First-principles data

Crystal  System  Functional  Remark  Harmonic wavenumber (intensity-weighted mean) [cm-1]
α-cristobalite SiO2(101) with 4.9 single silanols per nm²  band of the umbrella of CH3 bonded to Si (3 modes per cell) at the reacting site before the step O-SiMe3* + BCl3 → O-BCl2* + SiMe3Cl (earlier: SiMe3(NMe2) binds at O-H and loses NMe2 as HNMe2), 1.6 nm² cell  DFT (PBEsol)  such values missed their lab check in r2SCAN+rVV10  1216